Computed values

1. amorphous InGaZnO₄ (a-InGaZnO₄), O atom (bonded to 2 Ga and 1 Zn; 3.39 Å from the defect) at an O vacancy (charge +2; the missing O was bonded to 1 In and 2 Zn; nearest metals In at 2.2 Å, Zn at 2.4 Å, Zn at 2.5 Å, Ga at 2.7 Å and Ga at 2.8 Å): HSE06 on r2SCAN geometries (remark: such values missed their lab check; a learned potential made the glass) oxygen-17 quadrupolar coupling C_Q 6.32 MHz